According to DFT-r2SCAN, orthorhombic strontium stannate (SrSnO3) in Cmcm, No. 63 has a density of 6.347 g/cm^3, an avg. NN distance r_NN of 2.173 angstrom, an a of 3.194 angstrom, a cell length b of 10.80 angstrom, a unit-cell edge length c of 7.719 angstrom and a ⟨d_NN⟩ (Sr site, 8-fold coordination) of 2.602 angstrom. When SrSnO3 (perovskite, Pnma) is measured, the density is 6.434 g/cm³ (from unit-cell volume).

At the DFT-r2SCAN level, trigonal PbSnGe2 in P3m1, No. 156 shows a density of 6.451 g/cm^3, an avg. NN distance r_NN of 2.683 angstrom, an a of 4.411 angstrom, a unit-cell edge length c of 21.59 angstrom and a ⟨d_NN⟩ (Pb site, 4-fold coordination) of 2.723 angstrom.